Calculations on an atomically thin sheet of GaTe with PBEsol yield an E_vac − E_CBM of 3.82 eV.